Simulation summary

| formula | space group | method | remark | result |
|---|---|---|---|---|
| cubic InP(100)/orthorhombic OsP$_{2}$(101) stack | - | r2SCAN+rVV10 | - | work of separation 2.27 J/m²; shortest distance across 2.12 Å; interface dipole 0.677 eV |
| CrB-type NiB(111)/cubic CdF$_{2}$(110) stack | - | r2SCAN+rVV10 | this method failed a lab check: work of separation | work of separation 1.04 J/m² |
| cubic GaP(110)/rhombohedral Y$_{6}$WO$_{12}$(10$\bar{1}$1) stack, fit 2 | - | r2SCAN+rVV10 | - | work of separation 1.03 J/m²; shortest distance across 1.85 Å; interface dipole 1.15 eV |
| Pt$_{3}$InSn | R$\bar{3}$m, no. 166 | r2SCAN meta-GGA | - | energy of formation -0.52 eV per atom |
| hexagonal BeO(11$\bar{2}$0)/rhombohedral RbLaSe$_{2}$(10$\bar{1}$4) stack | - | r2SCAN+rVV10 | - | work of separation 0.435 J/m²; shortest distance across 2.47 Å; interface dipole 0.287 eV |
| In$_{0.5}$Ga$_{0.5}$As$_{0.9375}$P$_{0.0625}$–In$_{0.0625}$Al$_{0.9375}$As heterointerface, strained to InP (001) | - | HSE06 + SOC | - | electron barrier from the first layer into the second 0.629 eV; hole barrier from the first layer into the second 0.333 eV; calculated first layer's gap 0.698 eV; calculated second layer's gap 1.66 eV |
| InSeS | P21/c | r2SCAN+rVV10 | - | shear modulus 18 GPa; Young's modulus 47 GPa |
| α-Zn$_{2}$SiO$_{4}$(21$\bar{3}$1) with a hexagonal CdSe(10$\bar{1}$0) overlayer | - | r2SCAN+rVV10 with HSE06 band edges | - | valence offset (film less substrate) 1.43 eV; conduction offset (film less substrate) -1.96 eV |